Computed values

Q: What does r2SCAN+rVV10 give for P-31m Ta2N(10-10) on Pm-3n W(100)?
A: The W$_{sep}$ is 5.77 J m-2, the shortest nearest-neighbour distance across the interface is 2.08 angstrom and the contact potential difference Φ(Ta$_{2}$N) − Φ(W) is -0.188 eV.